DFT results

[HSE06@PBE] Y2Al3BN6 (Cm): calculated direct band gap = 3.511 eV